First-principles data

compound; space group; system; method; remark; W_sep(with C) − W_sep(pure) per C atom for rigid cleavage [eV]; maximum traction under rigid separation (estimated at the r2SCAN peak-traction opening) [GPa]; relative change in maximum cleavage stress with respect to the pristine crystal, estimated at the separation where the r²SCAN traction peaks [%]
MoSi2; I4/mmm; cleavage through a sheet of interstitial C in the (001) plane, C11b structure, 2.44 C per nm² or 1 per 4 primitive cells of the plane, neutral cell, cut between atomic planes 1.33 Å apart, with Si outermost on both sides; PBEsol on rescaled r²SCAN geometries; not checked against measurements; -2.87; 31.0; -13.5